formula & space group & system & method & remark & result \\
\hline
titanium ruthenium oxide TiRuO$_{3}$ & R3c, #161 & - & GGA-PBEsol & - & direction-averaged hole mass m$_{h}$ (harmonic mean) 0.597 mₑ \\
hcp Zr & - & - & GGA-PBE & - & DOS within ~0.2 eV of E$_{F}$ 1.019 states/eV per atom; average Fermi velocity 3.305 10⁵ m/s \\
titanium tin oxide TiSnO$_{4}$ & P2$_{1}$/c, #14 & - & GGA-PBE & doubtful: it includes the strain energy of another functional's geometry & formation energy from the elements -2.15 eV per atom \\
ruthenium iridium silicide RuIr$_{2}$Si$_{6}$ & P$\bar{3}$m1, #164 & neutral vacancy on the Ir sublattice (V$_{Ir}$), 36-atom cell & r²SCAN & - & mean outward displacement of first-shell atoms from the defect site -0.192 Å; maximum host-atom displacement 0.843 Å \\
NbMoCN & P3m1, #156 & neutral Mo-on-Nb antisite defect (Mo$_{Nb}$), 36-atom cell, from the pure elements & GGA-PBE & - & defect formation energy 0.99 eV \\
zinc-blende SiC & - & (110) slab, 10.8 Å film, hydrogen-capped & GGA-PBE & - & IP 5.07 eV \\
LaBi$_{2}$ intermetallic & Cmce, #64 & (110) slab, 9.2 Å film & GGA-PBEsol & - & E$_{vac}$ − E$_{F}$ 3.52 eV \\
mercury zinc sulfide HgZnS$_{2}$ & P3m1, #156 & Li atom occupying a Hg lattice site (Li$_{Hg}$), 1 in 9 & GGA-PBEsol & - & a 3.905 Å; c lattice constant 6.563 Å; mean distance between the dopant and its 4 nearest neighbours 2.349 Å; ΔV$_{atom}$/V$_{atom}$ -2.070 % \\
L12 MnPt$_{3}$ & - & (111) slab, 9.1 Å film & GGA-PBEsol & - & DOS within ~0.2 eV of E$_{F}$ 0.966 states/eV per atom; DOS spin polarization near E$_{F}$ -0.60 %; maximum local spin moment 4.369 Bohr magnetons \\
hafnium titanium vanadium oxide HfTi$_{2}$VO$_{8}$ & Pm, #6 & neutral vacancy on the Ti sublattice (v$_{Ti}$) (site 1 of 2), 24-atom cell & r²SCAN & doubtful & maximum local spin moment 0.644 Bohr magnetons \\
cadmium mercury sulfide CdHgS$_{2}$ & R3m, #160 & As atom occupying a S lattice site (As$_{S}$) (next to 3 Cd and 1 Hg), 1 in 14 & r²SCAN & - & calculated widest band gap in the vicinity of the Fermi level 0.369 eV; calculated energy of the lowest unoccupied state relative to the highest occupied state 0.000 eV \\
scandium indium nitride Sc$_{4}$InN$_{5}$ & C2/m, #12 & (100) slab, 18.4 Å film & HSEsol & - & IP 3.69 eV \\